crystal  space group  method  shear modulus (Hill average) [GPa]  Young's modulus (Hill average) [GPa]  elastic constant C11 [GPa]  elastic constant C12 [GPa]  elastic constant C13 [GPa]
ScInN₂  P4/mmm  PBEsol  120.8  300.2  381.9  83.35  127.2